formula & system & functional & remark & result \\
\hline
periclase (MgO) & defect pair of an interstitial H atom and an interstitial H atom (Hᵢ–Hᵢ), charge -1, spin 1/2, about D2h symmetry, nucleus: Mg with 2 H at 1.76 Å and 4 O at 2.03 to 2.14 Å, 1.76 Å from the atom with the most spin, mean of 2 alike & HSE06 & this charge is never the stable one; the sign means little, as η is near 1 & e²qQ/h for ²⁵Mg -5.81 MHz; asymmetry parameter η 0.94 \\
4H-SiC & defect pair of Si-site Mg and an interstitial H atom (Mg_{Si}–Hᵢ), 4H polytype, charge 0, spin 1/2, on the quasi-cubic site of Si, about C1 symmetry, nucleus: Mg with 1 H at 1.75 Å and 5 C at 2.00 to 2.60 Å, part of the defect, 2.07 Å from the atom with the most spin & r2SCAN on HSE06 geometries & the sign means little, as η is near 1 & e²qQ/h for ²⁵Mg -21.7 MHz \\